Calculated properties

| compound | system | theory | remark | electric quadrupole coupling constant C_Q of the O-17 nucleus [MHz] |
|---|---|---|---|---|
| amorphous mixed oxide of indium, gallium and zinc in the atomic proportions 4:2:3 | O atom (bonded to 2 In and 2 Zn; 3.90 Å from the defect) at interstitial H (charge +1; as a hydroxyl; nearest metals Zn at 2.3 Å, Zn at 2.4 Å, Zn at 2.4 Å, In at 2.5 Å and Ga at 3.0 Å) | HSE06 on r2SCAN geometries | such values missed their lab check; a learned potential made the glass | 3.55 |